## an extra Sn atom in hydrogenated amorphous silicon nitride (SiN:H) with 20% H, charge +1, mean over cells' lowest sites
DFT (r2SCAN) results
remark: this method missed its lab check; the glass is a bond-switching model; the guest binds to a flaw of the glass in some cells
distance from Sn to its nearest atom: 2.30 Å

## single interstitial Sn atom in a-Al₂O₃, in the 0 charge state, mean over the most stable site of each cell
DFT (r2SCAN) results
remark: this method missed its lab check; a learned potential made the glass
distance from Sn to its nearest atom: 2.27 Å